DFT results

DFT (r2SCAN) gives Yb<sub>2</sub>Ni<sub>12</sub>P<sub>7</sub> in P-6, #174 a Fermi-level DOS including spin-orbit effects of 0.87 per eV per atom.
DFT (r2SCAN) predicts that EuNi<sub>5</sub>P<sub>3</sub> in Cmcm, #63 has a total magnetic moment per atom of 0.0 Bohr magnetons per atom.
r2SCAN+rVV10 predicts that SrMgBiI in R-3m, #166 has an average volume of strontium atoms by Bader partitioning of 21.0 Å3, an average volume of magnesium atoms by Bader partitioning of 8.3 Å3, an average volume of bismuth atoms by Bader partitioning of 59.9 Å3 and an average volume of iodine atoms by Bader partitioning of 56.5 Å3.
r2SCAN+rVV10 gives ordered Rb<sub>0.5</sub>Na<sub>0.5</sub>Br in R-3m, #166 a heat of formation of -1.9 eV per atom.
DFT (r2SCAN) predicts that CrCoNi<sub>2</sub> in Pmmn, #59 has a calculated energy band gap of 0.0 eV.
DFT (r2SCAN) gives CaLaGaGe in Amm2 a product of resistivity and electron mean free path along the least favourable axis of 44.6 ×10⁻¹⁶ Ω m².
DFT (r2SCAN) predicts that YScGa<sub>6</sub> in P4/mmm, #123 has a small-sphere absorption in water over the 400–700 nm range of 9.7 μm²/μm³ and a small-sphere absorption in water over the 700–1350 nm range of 3.7 μm²/μm³.
DFT (r2SCAN) predicts that La<sub>2</sub>Ni<sub>3</sub>GaSn<sub>4</sub> in P-4m2, #115 has a real permittivity ε′ at 633 nm of 1.6 and an ε″(633 nm) of 16.
DFT (r2SCAN) predicts that Nb<sub>5</sub>VIr<sub>2</sub> in P-4m2, #115 has an interband part of Im ε(ω) at a photon energy of 3 eV of 20 and an interband part of Im ε(ω) at a photon energy of 5 eV of 14.
DFT (r2SCAN) predicts that LaIr<sub>3</sub>Si<sub>2</sub> in Imma, #74 has a heat of formation of -1.0 eV per atom.
DFT (r2SCAN) gives Mg<sub>2</sub>VRh<sub>3</sub> in P4/mmm, #123 a perceptual lightness L* of 80, a CIELAB a* of 2, a b* coordinate in CIELAB colour space of 2 and a C*<sub>ab</sub> of 3.
DFT (r2SCAN) gives Hf<sub>2</sub>CS in R3m, #160 a V/N of 15 Å3/atom.
DFT (r2SCAN) predicts that Ti<sub>3</sub>S<sub>4</sub> in P6<sub>3</sub>/m, #176 has a product of resistivity and electron mean free path along the least favourable axis of 56.1 ×10⁻¹⁶ Ω m².
DFT (r2SCAN) predicts that YWN<sub>2</sub> in Pnma, #62 has an average volume of yttrium atoms by Bader partitioning of 11.7 Å3, an average volume of tungsten atoms by Bader partitioning of 13.2 Å3 and an average volume of nitrogen atoms by Bader partitioning of 11.5 Å3.
DFT (r2SCAN) predicts that Sc<sub>3</sub>Zr<sub>3</sub>FeSb<sub>2</sub> in P-62m, #189 has an interband part of Im ε(ω) at a photon energy of 3 eV of 13 and an interband part of Im ε(ω) at a photon energy of 5 eV of 7.9.
r2SCAN+rVV10 gives CePuH2I4 in P-6m2 an effective mass of holes in the a–b plane of 48 m_0.
r2SCAN+rVV10 predicts that AgS<sub>4</sub> in C2/m, #12 has an average volume of silver atoms by Bader partitioning of 20.8 Å3 and an average volume of sulfur atoms by Bader partitioning of 24.2 Å3.
DFT (r2SCAN) predicts that BaPtCuIn5 in Imm2 has a small-sphere absorption in water over the 400–700 nm range of 16 μm²/μm³ and a small-sphere absorption in water over the 700–1350 nm range of 3.6 μm²/μm³.
DFT (r2SCAN) predicts that BaPdNpO<sub>6</sub> in P-31c, #163 has an electron eff. mass (ab plane) of 4.0 m_0 and an electron effective mass m<sub>e</sub>* along the c direction of 15 m_0.
DFT (r2SCAN) gives YSc<sub>2</sub>MgC in P4/mmm, #123 a modulus of elasticity in shear of 60.9 GPa, a modulus of elasticity of 146 GPa, a Poisson's ratio of 0.20, a calculated density of 3.36 g/cm^3, a B of 80.7 GPa and an A<sub>U</sub> of 0.10.
DFT (r2SCAN) gives ThCd<sub>3</sub> in P6<sub>3</sub>/mmc, #194 a number of 6d electrons per thorium atom in filled states of 3.9, an occupied Th 6d band center relative to the Fermi level of -1.66 eV, a number of 5f electrons per thorium atom in filled states of 0.4, an occupied Th 5f band center relative to the Fermi level of -1.16 eV, a number of 4d electrons per cadmium atom in filled states of 9.9 and an occupied Cd 4d band center relative to the Fermi level of -9.03 eV.
hybrid DFT (HSE06) predicts that CaLa9Cr5Ti5O30 in P1 has a maximum magnitude of the atomic-sphere moment μ(Cr) of 2.40 Bohr magnetons and a maximum magnitude of the atomic-sphere moment μ(Ti) of 0.64 Bohr magnetons.
DFT (r2SCAN) gives YZrO<sub>3</sub> in C2, #5 a hydrostatic pressure coefficient of the energy gap of -10.2 meV/GPa, a calculated dE_g/d ln V of 1.72 eV and a B of 169 GPa.
DFT (r2SCAN) predicts that Mn<sub>4</sub>GeS<sub>8</sub> in R-3m, #166 has a density of states at the Fermi level of 0.39 per eV per atom.
DFT (r2SCAN) gives SrLuCuSeS2 in Cmcm a valence-band separation E<sub>v1</sub> − E<sub>v2</sub> of 0.01 eV.
r2SCAN+U predicts that Zn<sub>2</sub>CoO<sub>4</sub> in P4<sub>1</sub>22, #91 has a maximum local spin magnetic moment μ<sub>spin</sub> within a sphere of 1.00 Bohr magnetons, an average spin splitting in the highest 1 eV of occupied states of 0.031 eV, an avg. spin splitting (CBM to CBM + 1 eV) of 0.020 eV and an energy difference E<sub>non</sub>-AM − E<sub>AM</sub> between the most stable non-altermagnetic and altermagnetic orders of 1.1 meV per magnetic atom.
DFT (r2SCAN) gives Zr<sub>2</sub>Cu<sub>2</sub>Ag in P4/mbm, #127 a real permittivity ε′ at 633 nm of 0.49 and an ε″(633 nm) of 17.
DFT (r2SCAN) gives Ba<sub>3</sub>CaTe<sub>2</sub>O<sub>9</sub> in P-3m1, #164 a density of states at the Fermi level of 0.010 per eV per atom.
DFT (r2SCAN) gives LaNiGe<sub>2</sub> in Cmmm, #65 a real permittivity ε′ at 633 nm of -0.83 and an ε″(633 nm) of 18.
DFT (r2SCAN) predicts that Ca<sub>3</sub>Tl in Fm-3m, #225 has an average QTAIM charge of Ca of 1.05 e and an average QTAIM charge of Tl of -3.15 e.
DFT (r2SCAN) predicts that BaCu<sub>2</sub>In<sub>5</sub> in Immm, #71 has a Ba-site V<sub>zz</sub> of 3.48 ×10²¹ V/m², an EFG asymmetry parameter η at the Ba site of 0.34, a magnitude of the Ba quadrupole coupling constant of 19.9 MHz, a highest NQR transition frequency for Ba of 10.1 MHz, a Cu-site V<sub>zz</sub> of 0.85 ×10²¹ V/m² and an EFG asymmetry parameter η at the Cu site of 0.15.
hybrid DFT (HSE06) gives VICl in C2/m, #12 a maximum magnitude of the atomic-sphere moment μ(V) of 2.54 Bohr magnetons.